Calculations on the fragmentation [IrF]⁺ → [Ir]⁺ + F (gas phase) with ωB97M-V//ωB97X-D3(BJ) (remark: not checked against measurements; unsure, as CCSD(T) disagrees; includes a large, rough spin-orbit shift; a ground state's spin is unsure) yield a dissociation energy at 0 K of 3.70 eV.
With ωB97M-V//ωB97X-D3(BJ), we obtain for the gas-phase dissociation LaCl2(SH)⁺ → LaCl(SH) + Cl⁺ (remark: not checked against measurements) a dissociation energy at 0 K of 9.48 eV.
Calculations on the gas-phase dissociation SiEt3Cl⁺ → SiEt2Cl⁺ + C2H5 with ωB97M-V//ωB97X-D3(BJ) (remark: not checked against measurements) yield a dissociation energy at 0 K of 1.19 eV.
With ωB97M-V//ωB97X-D3(BJ), we obtain for MoHF3⁻ formation by gas-phase elimination of atomic F from MoHF4⁻ (remark: not checked against measurements) a dissociation energy at 0 K of 5.51 eV.
Calculations on the gas-phase dissociation MgCp(SMe)⁺ → Mg(SMe)⁺ + Cp with ωB97M-V//ωB97X-D3(BJ) (remark: not checked against measurements) yield a dissociation energy at 0 K of 2.50 eV.
Calculations on cleavage of free C2H5I⁺ into C2H5 and I with the charge retained on the I fragment (parent molecule: iodoethane) with ωB97M-V//ωB97X-D3(BJ) (remark: not checked against measurements) yield a dissociation energy at 0 K of 3.48 eV.
Calculations on the gas-phase dissociation (SiMe2OMe)2O⁻ (in loosely held pieces) → (CH3)2SiOSi(CH3)2OCH3⁻ + OCH3 (parent molecule: 1,3-dimethoxytetramethyldisiloxane) with ωB97M-V//ωB97X-D3(BJ) (remark: not checked against measurements; the ion is at best metastable) yield a dissociation energy at 0 K of 3.63 eV.
With ωB97M-V//ωB97X-D3(BJ), we obtain for the gas-phase dissociation CHF2OCH3⁺ → CH3OCF2⁺ + H (parent molecule: difluoromethyl methyl ether) (remark: not checked against measurements) a dissociation energy at 0 K of 0.56 eV.